Task: estimate the r²SCAN+rVV10 result for Zn_6 adsorbed on the (2×2) O(hcp)/Ru(0001) surface at 0.25 ML O coverage (remark: the slab's magnetism may be an artefact; this method missed its lab check; reactions weren't searched for, so a lower one may exist).
Answer: ΔE (surface-bond-breaking vs lowest-energy intact configuration) -0.70 eV